First-principles data

1. monoclinic Al2 N8 Sn3 Zn3 (Pm, no. 6), Ge$_{\mathrm{Sn}}$ defect (site 1 of 3), on 1 of 6 sublattice sites: LDA (remark: doubtful: it includes the strain energy of another functional's geometry) ΔE$_{sub}$ -1.16 eV
2. tetragonal Cu1 Sc5 Zn4 (P4/mmm, no. 123): PET-MAD-S 1.6 (machine-learned potential) E$_{form}$ -0.40 eV atom⁻¹
3. tetragonal Al4 Co5 Mn1 (P4/mmm, no. 123), neutral V$_{\mathrm{Co}}$ defect (site 1 of 3), 40-atom cell, chemical potentials of the pure elements: vdW-DF2 (remark: doubtful: it includes the strain energy of another functional's geometry) energy of formation 1.07 eV
4. Sc2S3, F substituting for S (3-fold site) in a sheet, 1 in 21: SevenNet-l3i5 (machine-learned potential) ΔE$_{sub}$ -3.06 eV
5. tetragonal N4 Nb1 Ti1 Zr2 (P4mm, no. 99), (110) surface plane, 6.7 Å thick film: r²SCAN+SOC electron work function 2.36 eV
6. Al1 Ca2 Si1, (010)-oriented film, thickness: approx. 11 Å, indexing: ordered cell, substitution: Sr for outermost Ca: HSE06 computed band-gap energy 0.00 eV
7. orthorhombic F5 K1 Zr1 (Immm, no. 71), (001) surface plane, 9.1 Å thick film: GW (G₀W₀@r²SCAN) computed band-gap energy 11.32 eV
8. triclinic Ag1 B1 Se2 (P$\bar{1}$, no. 2): LDA electron effective mass 0.29 mₑ
9. monoclinic Mg3 N8 Si3 Y2 (Pm, no. 6), neutral H$_{\mathrm{i}}$ defect, 32-atom cell, chemical potentials of the pure elements: r2SCAN energy of formation 0.73 eV
10. hexagonal Br2 H1 K1 (P6$_3$/mmc, no. 194): WC computed largest spacing between adjacent energy levels near the Fermi level 4.991 eV, computed highest occupied to lowest unoccupied eigenvalue gap 4.991 eV
11. TaZn2Al5 (C2/m), Ni substituting for Zn, 12.5% Ni: r2SCAN length of lattice vector a 5.573 angstrom, b lattice parameter 5.383 angstrom, cell length c 8.543 angstrom, ⟨d$_{NN}$⟩ (dopant site, 12-fold coordination) 2.781 angstrom, ΔV/V (per-atom volumes) -0.969 %
12. hexagonal K1 Rb1 S4 Sc2 (P$\bar{6}$m2, no. 187), Ca$_{\mathrm{Sc}}$ defect, on 1 of 8 sublattice sites: r2SCAN (remark: doubtful: the moment doesn't fit the electron count, so bands are partly filled on this k-mesh) computed largest spacing between adjacent energy levels near the Fermi level 2.012 eV, computed highest occupied to lowest unoccupied eigenvalue gap 0.000 eV